First-principles data

formula; symmetry; case; method; remark; top optical phonon [cm-1]
S1 Sn6 Te5; P3̄m1, #164; fixed Pb₆STe₅ cell; MACE-MPA-0 (machine-learned potential); without LO-TO splitting; 174